Calculated properties

* PbSn4Se5 (R-3m): PET-OMat-S (machine-learned potential) heat of formation -0.5 eV per atom
* Ni4SnSiO8 (F-43m): AM05+SOC highest spin magnetic moment among all atomic sites 1.527 μ_B, largest single-atom μ_orb (magnitude) 0.162 μ_B
* Mg2Ga2S2Se3 (P-3m1): DFT-LDA electron band mass 0.13 m_0
* MgGa2SnN4 (I-42m): PET-OMat-S (machine-learned potential) K0 140 GPa